Computed values

Formula, Symmetry, System, Theory, Remark, Ionization energy [eV], measured
(100)-oriented In4AlP2As3 surface, "C2, No. 5", 14.0 Å thick film, SCAN, -, 4.61, -
B3Al2As5, C2, "(100) surface, 12.4 Å film", HSE06@PBE, -, 4.90, -
Ga2NAs, P3m1, "(11-20) surface, 7.1 Å film", DFT (PBEsol), -, 4.98, -
(11-20)-oriented InGaSb2 surface, "P3m1, No. 156", 4.4 Å thick film, DFT (PBEsol), -, 5.09, -
FeNiSi2, P21, "(100) surface, 4.5 Å film", DFT (PBE), doubtful, 4.86, -
Cd3ZnO4, C2/m, "(010) surface, 4.9 Å film", PBE+D3(BJ), -, 4.93, -
(001)-oriented lithium magnesium nitride surface, "Pnma, No. 62", 7.5 Å thick film, DFT (PBEsol), -, 2.81, -
BN, -, "(110) film, about 8 Å thick", HSE06@PBE, -, 7.50, -
In2SeS, "P-3m1, No. 164", "sheet, 1-layer slab", PBE+D3(BJ), doubtful, 6.31, -
(010)-oriented AlBN2 surface, "Cm, No. 8", 4.0 Å thick film, HSE06@PBE, -, 5.68, -
(10-10)-oriented 2H-indium monoarsenide surface, -, 7.4 Å thick film, DFT (LDA), -, 5.01, InAs (F-43m): ionisation energy = 5.3 eV (photoemission threshold)
(101)-oriented thallium indium selenide surface, "I4/mcm, No. 140", 7.6 Å thick film, DFT (LDA), -, 5.06, -
(11-20)-oriented CaCd2As2 surface, "P-3m1, No. 164", 6.7 Å thick film, PBE+D3, -, 4.41, -
(110)-oriented CsCl-type caesium auride surface, "Pm-3m, No. 221", 15.5 Å thick film, DFT (PBE), -, 3.79, CsAu (Pm-3m): ionisation energy = 4 eV (photoemission threshold)
GaAlAs2, -, "(11-20) film, about 10 Å thick ({110} on the underlying cubic axes)", PBE0@PBE, -, 5.87, -
Pb2SeS, P4/mmm, "(110) surface, 12.2 Å film", PBE0@PBE, -, 5.16, -
zirconium(IV) oxide, -, "(010) film, ≈8-Å-thick layer", DFT (PBE), -, 3.70, -
(010)-oriented Ga3InN4 surface, "Cm, No. 8", 6.6 Å thick film, DFT (r2SCAN), -, 5.83, -
ZrSn3S8, C2/m, "sheet, 2 layers", DFT (LDA), -, 6.75, -
(11-20)-oriented CdSiCTe surface, "R3m, No. 160", 3.9 Å thick film, DFT (LDA), -, 5.62, -
Zn5SSe2Te2, R3m, "(11-20) surface, 8.1 Å film", DFT (PBEsol), -, 5.46, -
(100)-oriented hafnium(IV) oxide surface, "P4_2/nmc, No. 137", 3.6 Å thick film, PW91, -, 6.17, -
WMoSe2Te2, Pm, "sheet, 1 layer", PBE0@PBE, -, 5.39, -
(111)-oriented diamond cubic elemental silicon surface, "Fd-3m, No. 227", 15.7 Å film with H-terminated surfaces, rSCAN, -, 4.91, -